First-principles data

formula  space group  system  theory  remark  result
InTaS$_2$Se$_2$  Pm, No. 6  +1% biaxial strain parallel to (100)  PBE+D3(BJ)  -  strain energy 1.247 meV per atom; average in-plane stress (tensile positive) 0.901 GPa
Hf$_2$ZrNb$_2$N$_5$  R3m, No. 160  -  PET-OMAD-S (machine-learned potential)  without LO-TO splitting  top zone-centre optical mode 570 cm⁻¹
PbSi$_3$C$_2$Ge$_2$  R3m, No. 160  -  rev-vdW-DF2  -  heat of formation 0.21 eV atom⁻¹
GeSi$_5$  I-4m2, No. 119  P = 1 GPa  Tersoff (force field)  -  mean atomic volume 20.2 Å³/atom
Al$_3$AsSb$_2$  P3m1, No. 156  -  DFT (LDA)  -  elastic constant C$_{13}$ 31.59 GPa; elastic constant C$_{33}$ 121.7 GPa; elastic constant C$_{44}$ 30.78 GPa; VRH Poisson's ratio 0.260; hardness (Vickers, empirical estimate) 5.252 GPa; longitudinal wave speed c$_L$ in a polycrystal 5.051 km s⁻¹
TiFe$_3$Ge$_8$  C222, No. 21  -  SevenNet-0 (machine-learned potential)  -  heat of formation -0.17 eV atom⁻¹
B2NAs  P-6m2  -  rev-vdW-DF2  doubtful  c 6.643 angstrom
barium monoferrite (BaFe2S4)  I4/m  -  DFT (r2SCAN)  -  mean atomic volume 22.9 Å³/atom